When the (10-10) surface of BaMg2 [P63/mmc] (17.0 Å film) is calculated with PBEsol, the work function is 2.46 eV.
We ran PBEsol on the (100) surface plane of Si3GeSn2 [Imm2] (8.2-Å-thick slab passivated with hydrogen) and found that its ionization potential is 4.48 eV.
We ran PBEsol on Pb2Sb3AsO12 [P312] and found that its volume is 14.1 Å³/atom.
We ran r2SCAN+D3(BJ) on Hf_Ti in TiNb2N3 [P2_1/m] (1-in-4 replacement) and found that its density of states within about 0.4 eV of the Fermi level is 0.363 states/eV per atom.
We ran PBE on CdZnGeO4 [Pmma] (remark: doubtful) and found that its hole mass (harmonic mean over directions) is 2.960 m_e.
When Al_Sn in IrSn2 [Fm-3m] (1-in-16 replacement) is calculated with PBE (remark: doubtful: it includes the strain energy of another functional's geometry), the substitution energy is -0.41 eV.
When TaNbCN [P-6] is calculated with PET-OMat-S (machine-learned potential), the shear modulus (Hill average) is 149.1 GPa, the Young's modulus (Hill average) is 379.5 GPa, the elastic constant C11 is 449.9 GPa, the elastic constant C12 is 202.6 GPa, the elastic constant C13 is 152.2 GPa and the elastic constant C33 is 601.8 GPa.
We ran LDA on Ge substituting for As in Ca2AsH [P4/mmm] (1 in 8) (remark: doubtful) and found that its net spin moment of the cell is 0.325 μB and its largest spin moment on one atom is 0.059 μB.
We ran PBE on neutral Ga_Al in ordered Ga1.5Al0.5O3 [R3] (40-atom simulation cell, with respect to the elemental phases) and found that its formation energy is 3.04 eV.
We ran PBE on Na2TaNbO6 [R3m] (remark: doubtful) and found that its hole mass (harmonic mean over directions) is 1.647 m_e.
When AgCu6 [C2/m] is calculated with EAM (force field) (remark: without LO-TO splitting), the highest zone-center phonon is 229 cm-1.
When the (001) surface plane of ordered W0.5Mo0.5 [P2_1/m] (thickness t = 5.1 Å) is calculated with PBEsol, the surface energy is 3.63 J/m2.